First-principles data

Compound, Symmetry, Case, Method, Calculated EP at the smallest direct gap [eV]
Li₂ZnSiO₄, #7, "gap: G0W0, wavelength: 589, thickness: 500", DFT-r2SCAN, 0.00
Ba5Nb2O10, C2, "gap: HSE06, wavelength: 589, thickness: 500", DFT-r2SCAN, 0.09
MgB₂H₂F₆, #147, "gap: HSE06, wavelength: 589, thickness: 500", DFT-r2SCAN, 0.08
ordered Na₀.₅Li₀.₅MgCl₃, #12, "gap: HSE06, wavelength: 589, thickness: 500", DFT-r2SCAN, 7.11
ScInF6, R-3, "gap: HSE06, wavelength: 589, thickness: 500", r²SCAN+rVV10, 0.00
NaLuTe2, R-3m, "gap: HSE06, wavelength: 589, thickness: 500", DFT-r2SCAN, 3.34
KLaBe4N4, P4/nbm, "gap: HSE06, wavelength: 589, thickness: 500", DFT-r2SCAN, 0.00
MgO, Fm-3m, "gap: G0W0, wavelength: 589, thickness: 500", DFT-r2SCAN, 12.29
KZnP, P63/mmc, "gap: HSE06, wavelength: 589, thickness: 500", DFT-r2SCAN, 4.77
OsSi₄P₄, #1, "gap: HSE06, wavelength: 589, thickness: 500", r²SCAN+rVV10, 0.38